First-principles data

Formula; Symmetry; Case; Method; Result
Mg₂Hg₂TeSe₃; C2, #5; gap: HSE06, wavelength: 1064, thickness: 500; r²SCAN with independent particles and HSE06's gap; "spread of the absorption onset energy E_onset between polarisations 0.10 eV; optical absorption coefficient α at 1064 nm 0.00 per μm; photovoltaic efficiency limit for an absorber thickness of 500 nm 27.5 %; electronic contribution to the relative permittivity at the independent-particle level 6.59"
Cu₃MgV₄O₁₄; P1, #1; -; r²SCAN+U with independent particles and r²SCAN+U's gap; "spread of the absorption onset energy E_onset between polarisations 0.06 eV; electronic contribution to the relative permittivity at the independent-particle level 4.80; optical absorption coefficient α at 589 nm 0.00 per μm; photovoltaic efficiency limit for an absorber thickness of 50 nm 6.4 %"